Ti<sub>5</sub>Mo (Amm2) by vdW-DF-C09 (remark: doubtful: it includes the strain energy of another functional's geometry) => formation energy 0.01 eV per atom
Pt<sub>3</sub>CoO<sub>4</sub> (Cc) by PBE+U => formation energy -0.72 eV per atom
IrNi<sub>2</sub>Sn (P4/mmm) by hybrid DFT (HSE06) (remark: doubtful: it includes the strain energy of another functional's geometry) => formation energy -0.17 eV per atom
TePCl (P3m1) by r2SCAN+D3(BJ) => formation energy -0.19 eV per atom
Co<sub>2</sub>RuAl<sub>4</sub> (R3m) by hybrid DFT (HSE06) (remark: doubtful: it includes the strain energy of another functional's geometry) => formation energy -0.17 eV per atom
HfZrTi<sub>2</sub>Pd<sub>4</sub>Cu<sub>4</sub>Al<sub>4</sub> (I-42m) by PET-OMat-S (machine-learned potential) => formation energy -0.57 eV per atom
PtNiAl<sub>2</sub> (Pm-3m) by vdW-DF2 (remark: doubtful: it includes the strain energy of another functional's geometry) => formation energy -0.74 eV per atom
In<sub>2</sub>Al<sub>2</sub>As<sub>3</sub>Sb (Fmm2) by hybrid DFT (HSE06) (remark: doubtful: it includes the strain energy of another functional's geometry) => formation energy -0.41 eV per atom